Computed values

[G0W0 from r2SCAN + r2SCAN relaxation energies] Si2CN4 [#41], substitutional In impurity at the C site (In_C) (remark: an unsure finite-size correction; the carriers may be the host's own; a charge may not be stable; the host's gap may be too narrow; not converged with the cell's size; not checked against measurements): (2-/3-) charge transition level above the VBM = 5.23 eV
[DFT-HSE06] 4H-SiC [P63mc], Si on C's site next to interstitial H, on the hexagonal site of C, net spin 0 μB at charge +1 and 1 μB at charge 0, in a metastable form at charge +1 (remark: one charge is never the lowest (negative U)): (+/0) charge transition level above the VBM = 1.99 eV, (+/0) charge transition level below the CBM = 1.15 eV
[DD-r2SCAN] monoclinic ZrO2 [#14], vacancy-Ta pair (V_O–Ta_Zr), ground-state structure at each charge state q (remark: its two charges lie on unlike sites or axes; not checked against measurements): (+/0) charge transition level above the VBM = 4.76 eV, linear pressure coefficient of ε(+1/0) − E_VBM = 9 meV/GPa, rate of change with pressure of EC − ET for the (+1/0) level = -7 meV/GPa
[DFT-HSE06] ZrSiO4 [#141], substitutional Ta impurity at the Zr site (Ta_Zr) (remark: spin-orbit coupling matters here, and is left out; less sure for a partly filled d or f shell; the host's gap may be too narrow; this method missed its lab check): (+/0) charge transition level above the VBM = 4.73 eV, (+/0) charge transition level below the CBM = 1.73 eV
[DFT-HSE06] CdTe, Si interstitial (Si_i) (remark: a charge may not be stable; a lower state may be missing; the guest may have taken a host atom's site; spin-orbit coupling matters here, and is left out; this method missed its lab check): (4+/2+) charge transition level above the VBM = 0.06 eV, (4+/2+) charge transition level below the CBM = 1.52 eV
[DFT-HSE06] MgZn3Se4 [P-43m], interstitial Ar, an ordered alloy (remark: the carriers may be the host's own; a lower state may be missing; the guest may have taken a host atom's site; the host's gap may be too narrow; this method missed its lab check): (2+/0) charge transition level above the VBM = 0.74 eV, (2+/0) charge transition level below the CBM = 1.90 eV
[HSE06 on r2SCAN geometries] an extra Co atom in amorphous SiOₓ with x = 1.75, mean over cells' lowest sites (remark: not checked against measurements; the glass is a bond-switching model; this method may prefer other sites): (0/-) charge transition level above the VBM = 4.20 eV
[DFT-HSE06] 2H-MoSe2, substitutional Pt impurity at the Mo site (Pt_Mo) (remark: spin-orbit coupling matters here, and is left out; less sure for a partly filled d or f shell; a charge may not be stable): (-/2-) charge transition level above the VBM = 1.25 eV, (-/2-) charge transition level below the CBM = 0.16 eV
[DFT-r2SCAN] α-Al2O3, substitutional Sc impurity at the Al site (Sc_Al), ground-state structure at each charge state q (remark: not checked against measurements): (0/-) charge transition level above the VBM = 6.87 eV, linear pressure coefficient of ε(0/-1) − E_VBM = 17 meV/GPa, rate of change with pressure of EC − ET for the (0/-1) level = 33 meV/GPa
[DFT-HSE06] rhombohedral BaTiO3 [R3m], Be on Ti's site (remark: the host's gap is unsure): (2+/+) charge transition level above the VBM = 1.04 eV, (2+/+) charge transition level below the CBM = 3.12 eV
[r2SCAN+rVV10 with HSE06 band edges] GaAlSb2 [#115], substitutional Na impurity at the Al site (Na_Al), ordered alloy (remark: spin-orbit coupling matters here, and is left out; may be too deep; only probably shallow): (0/-) charge transition level above the VBM = 0.08 eV, (0/-) charge transition level below the CBM = 1.01 eV
[r2SCAN+rVV10 with HSE06 band edges + a hydrogenic model with r2SCAN's band mass] Al2SbAs [#115], substitutional Se impurity at the As site (Se_As), ordered alloy (remark: spin-orbit coupling matters here, and is left out; this method missed its lab check): (+/0) charge transition level above the VBM = 1.31 eV, (+/0) charge transition level below the CBM = 0.02 eV
[DD-r2SCAN] low quartz (SiO2), N-Al pair (N_O–Al_Si), ground-state structure at each charge state q (remark: its two charges lie on unlike sites or axes; not checked against measurements): (+/0) charge transition level above the VBM = 2.75 eV
[DFT-HSE06] wurtzite AlN [P63mc], Hf on Al's site next to Y on Al's site, in its lowest form at each charge (remark: its two charges lie on unlike sites or axes; not checked against measurements): (0/-) charge transition level above the VBM = 5.13 eV, linear pressure coefficient of ε(0/-1) − E_VBM = 3 meV/GPa, rate of change with pressure of EC − ET for the (0/-1) level = 41 meV/GPa
[DFT-r2SCAN] Cu2O [Pn-3m], Zn on Cu's site next to interstitial H, in its lowest form at each charge (remark: not checked against measurements): (+/0) charge transition level above the VBM = 0.05 eV, linear pressure coefficient of ε(+1/0) − E_VBM = -3 meV/GPa, rate of change with pressure of EC − ET for the (+1/0) level = 21 meV/GPa
[DD-r2SCAN] β-Si3N4 [P63/m], C on Si's site next to C on Si's site, net spin 0 μB at charge -2 and 1 μB at charge -3, in a metastable form at charge -2 (remark: it has rearranged away from the named sites; one charge is never the lowest (negative U)): (2-/3-) charge transition level above the VBM = 3.70 eV, (2-/3-) charge transition level below the CBM = 3.25 eV
[r2SCAN+rVV10 with HSE06 band edges] alpha-Bi2Te3, substitutional Co impurity at the Bi site (Co_Bi) (remark: spin-orbit coupling matters here, and is left out; less sure for a partly filled d or f shell; a charge may not be stable; this method missed its lab check): (-/2-) charge transition level above the VBM = 0.70 eV, (-/2-) charge transition level below the CBM = 0.14 eV
[HISS] InGaZnO4 [#10], vacancy-Sn pair (V_Ga–Sn_Ga), cation-ordered cell, M = 1 μB at charge +1, M = 2 μB at charge 0, metastable structure in charge state +1 (remark: may be a broken-symmetry spin state; one charge is never the lowest (negative U); the spin is unsure; this method missed its lab check): (+/0) charge transition level above the VBM = 1.24 eV, (+/0) charge transition level below the CBM = 2.80 eV
[DFT-HSE06] Ga7AlAs8 [#216], substitutional Zr impurity at the Ga site (Zr_Ga), ordered alloy, 24g Wyckoff site, 4-fold As coordination, average bond length 2.46 Å (remark: spin-orbit coupling matters here, and is left out; less sure for a partly filled d or f shell; this method missed its lab check): (+/0) charge transition level above the VBM = 1.08 eV, (+/0) charge transition level below the CBM = 0.40 eV
[DFT-HSE06] baddeleyite-type HfO2, Cu-Sr pair (Cu_i–Sr_Hf), ground-state structure at each charge state q (remark: not checked against measurements): (0/-) charge transition level above the VBM = 2.94 eV, linear pressure coefficient of ε(0/-1) − E_VBM = -18 meV/GPa, rate of change with pressure of EC − ET for the (0/-1) level = 18 meV/GPa
[DFT-HSE06] tetragonal MgF2, substitutional C impurity at the Mg site (C_Mg) (remark: the host's gap may be too narrow): (-/2-) charge transition level above the VBM = 7.15 eV, (-/2-) charge transition level below the CBM = 2.32 eV
[DFT-HSE06] 1T-HfS2 [#164], substitutional K impurity at the Hf site (K_Hf) (remark: a lower state may be missing): (-/3-) charge transition level above the VBM = 0.96 eV, (-/3-) charge transition level below the CBM = 0.90 eV
[PBEsol on r2SCAN geometries] interstitial Be in a-SiN:H with 20 at.% H, averaged over cells with only the lowest-energy site of each counted (remark: not checked against measurements; the glass is a bond-switching model; the guest binds to a flaw of the glass in some cells; this method may prefer other sites): (2+/0) charge transition level above the VBM = 0.96 eV
[DFT-HSE06] rhombohedral AlF3, Bi-on-Al substitution (remark: spin-orbit coupling matters here, and is left out; the carriers may be the host's own; a charge may not be stable; the host's gap may be too narrow): (2+/+) charge transition level above the VBM = 1.71 eV, (2+/+) charge transition level below the CBM = 8.84 eV